According to r²SCAN+rVV10, the reaction GeH2* → Ge* + H2(g) (elimination from an adsorbed fragment; the group's H leaves with one of its own H atoms) bridging neighbouring atoms of two dimers in one row (Si and Si) on otherwise uncovered silicon (001) surface with 2×1 periodicity (slab model with a 2.36 nm² lateral cell) (remark: a state with two lone dangling bonds may have a lower, spin-polarized form) has a ZPE(separated products) − ZPE(initial state) of -0.13 eV.